Calculations on Hf(NMe2)4 adsorbed on W(110), with half a layer of O in threefold hollows (2×1) (coverage 0.88 per nm², reacted: split into HfC6H18N3 (on O and W) and C2H6N (on W), 1 Hf-N bond opened) with vdW-DF2 (remark: not checked against measurements; other products may be lower) yield a reactive adsorption energy from the gas (negative if exothermic) of -1.83 eV.